* ScAl2CON [R-3m]: DFT-r2SCAN energy of formation -1.81 eV per atom
* BiSe2 [C2/m]: r2SCAN+rVV10 energy of formation -0.35 eV per atom
* Ca2LaTaO6 [Pc]: DFT-r2SCAN energy of formation -3.45 eV per atom
* PtAg3 [Pmmm]: DFT-r2SCAN energy of formation -0.02 eV per atom
* GaS2 [P-1]: r2SCAN+rVV10 energy of formation -0.56 eV per atom
* Fe4O3F5 [Cmcm]: r2SCAN+U energy of formation -2.19 eV per atom
* La2Au3Al4Ge [P-4m2]: DFT-r2SCAN energy of formation -0.79 eV per atom
* Ga2GeSe [I-42d]: r2SCAN+rVV10 energy of formation -0.34 eV per atom